Calculated properties

one additional F atom incorporated in an amorphous Ta4N matrix, avg. over cells, w/o ZPE by r²SCAN (remark: not checked against measurements; a most stable site has a host atom moved to another place, and a lower one may have been missed; a learned potential made the glass) -> ΔE_sol per atom from F2(g) at the lowest-energy site -3.34 eV
amorphous gallium-zinc oxide (1:2 Ga:Zn), O atom (bonded to 1 Ga and 3 Zn; 3.93 Å from the defect) at interstitial H (charge -1; as a hydroxyl; nearest metals Zn at 2.4 Å, Zn at 2.5 Å, Ga at 2.6 Å, Zn at 2.7 Å and Ga at 3.2 Å) by LAK on r2SCAN geometries (remark: such values missed their lab check; a learned potential made the glass; the structure isn't a minimum in HSE06; metals trap two of the electrons, and in HSE06 such forms are almost never as stable as charge +1; includes a lasting rearrangement of the glass) -> ¹⁷O quadrupolar coupling constant C_Q -2.77 MHz
pre-reactive complex for gas-phase ligand exchange between AlH(CH3)2 and SiCl(CH3)3 to form AlH(CH3)Cl and Si(CH3)4, multiplicity = 1 by PBE0-D3(BJ)//ωB97X-D3(BJ) (remark: not checked against measurements) -> H − H(separated reactants) at 298 K -43.3 kJ/mol
bare GeO2(110) in the rutile structure, ordered monolayer of the alcohol C12H26O (R-OH → RO* + H*, R = dodecyl, H* on a surface anion), molecular coverage 4.2 nm⁻², 3 per periodic cell by rev-vdW-DF2 (remark: sensitive to the slab's thickness; protons moved, so the layer isn't quite the equation's product) -> N_gauche in the tails 0 per cell, average number of bonds formed with the substrate 1 per molecule, average O–Ge bond length (molecule–surface) 1.97 Å
non-crystalline In–Ga–Zn oxide with [In]:[Ga]:[Zn] = 1:4:1, O atom (bonded to 1 Ga and 2 Zn; 3.63 Å from the defect) at an O vacancy holding two H (charge 0; as two H on metals; the missing O was bonded to 1 In, 1 Ga and 1 Zn; nearest metals Zn at 2.1 Å, Ga at 2.2 Å, In at 2.6 Å, Ga at 2.8 Å and Zn at 3.1 Å) by LAK on r2SCAN geometries (remark: such values missed their lab check; a learned potential made the glass) -> ¹⁷O quadrupolar coupling constant C_Q -3.37 MHz
monoclinic ZrO2 [P21/c], Cl on O's site next to Ge on Zr's site, charge -1, on the O site with 3 Zr at 2.05 to 2.16 Å, atom: Zr with 6 O at 2.07 to 2.22 Å and 1 Cl at 2.40 Å, 2.4 Å from the defect by HSE06 ΔSCF on r2SCAN geometries (remark: such values missed their lab check, which had only other elements) -> Zr 3d core-level shift (CLS) referenced to the ideal bulk crystal -0.41 eV
aqueous-phase scission of the silicon–oxygen bond in Si(OSiH3)(OH)2-OSiH3 (a molecular model for SiO2) by the HF2⁻ ion, 4 extra explicit H2O, [etchant] = 1 M, associative pathway by ωB97M-V/SMD//B3LYP-D4 (remark: this method missed its lab check) -> free energy of the product complex with respect to the isolated reactants at 25 °C 19.0 kJ/mol
amorphous HfO2 surface at a coverage of 6.7 OH per nm², Si atom (bonded to 2 Cl, and to O of the surface) of intact adsorbed SiCl2, 0.84 nm⁻² coverage by HSE06 ΔSCF on r2SCAN+rVV10 geometries (remark: not checked against measurements; one small patch, and a learned potential made the glass; a bond of the surface opens) -> shift in Si 2p3/2 core ionisation energy relative to silicon attached to 2 Cl in SiCl2 gas -4.02 eV
uncovered (110) face of molybdenum, band of the bend of CH bonded to two C and two Mo (mixed with the C-C stretch of CH bonded to two C and Mo; the highest in wavenumber of 7 such; one mode per cell) at the reacting site before the step C5H5* → C5H4* + H* (earlier: Cp is adsorbed alone), lateral cell size 1.1 nm² by PBEsol (remark: not checked against measurements) -> infrared intensity I⊥ (per cell, field perpendicular to the surface plane) 0.0 km/mol
alpha-quartz SiO2 [P3221], C on O's site next to S on O's site, charge +1, spin 1/2, about C1 symmetry, nucleus: S with 1 C at 1.76 Å and 2 Si at 2.18 to 2.27 Å, part of the defect, 1.76 Å from the atom with the most spin by HSE06 -> atomic spin population (Voronoi partitioning) 0.096 electrons, net s-electron spin within the atom's projector augmented-wave sphere 0.006 electrons, l = 1 component of the spin population in the atom's PAW sphere 0.028 electrons, d-projected spin magnetization within the atom's PAW sphere 0.020 electrons
reaction Rh(MeCp)(chd)* → Rh(MeCp)* + chd* on Rh(111) precovered with 10.2 H per nm², 1.57 nm² cell, chd: 1,3-cyclohexadiene by harmonic transition-state theory on r2SCAN+rVV10//rev-vdW-DF2 (remark: the same calculation in rev-vdW-DF2 missed its lab check on clean surfaces' barriers; any barrier to entering the layer is left out; the saddle is mainly another motion than the bond's breaking; the slab's lower magnetic state isn't used; may be too fast, as any rise to the separated fragments isn't counted) -> log10 of the reactive sticking probability at 300 °C, assuming no blocking by the layer -3.6
polar orthorhombic (Pca21) Hf0.5Zr0.5O2 with La on 3.12% of the cation sites and P on 3.12% of the cation sites, stress-free, one quasi-random Hf15Zr15LaPO64 cell by PBEsol (remark: not checked against measurements) -> calculated VBM–CBM gap (counting any defect levels) 3.76 eV